Within r2SCAN+rVV10, the reaction O-[C4H12NSi]* + Mo(NtBu)2(NMe2)2 → O-Mo(NtBu)2(NMe2)* + [C4H12NSi]NMe2 (Mo(NtBu)2(NMe2)2 = bis(tert-butylimido)bis(dimethylamido)molybdenum) at a full inhibitor layer of bis(dimethylamino)dimethylsilane (bound by SiMe2(NMe2)2 + H* → SiC4H12N* + C2H7N; 2.1 per nm²), less one molecule per cell, on amorphous SiO2 with 4.1 OH per nm² (1.45 nm² cell) (remark: one patch of a glass that a learned potential made; the reference layer relaxed to a lower form; the slab has a lower form) is found to have a q_B(reacting O, TS) from Bader charge analysis of -1.68 e, a q_B(reacting Si, TS) from Bader charge analysis of 3.05 e, a q_B(reacting Mo, TS) from Bader charge analysis of 2.25 e and a q_B(reacting N, TS) from Bader charge analysis of -1.19 e.